r²SCAN gives an O atom (bonded to 1 In and 3 Zn; 3.38 Å from the defect) at an O vacancy holding one H (charge +1; as H on metal; the missing O was bonded to 2 In and 1 Zn; nearest metals In at 2.1 Å, In at 2.1 Å, Zn at 2.7 Å, Zn at 3.6 Å and Zn at 3.6 Å) in underdense amorphous InGaZnO<sub>4</sub> of density 5.53 g/cm³ (remark: not checked against measurements; a learned potential made the glass; without the cell's charged background, about 0.2 eV higher per unit of positive charge; with the core hole its sign may differ) an initial-state O 1s core-level shift (CLS) from the mean O binding energy in the defect-free film of 0.37 eV and an O 1s binding energy shift without final-state effects, relative to the same atom in the absence of the defect of 0.25 eV.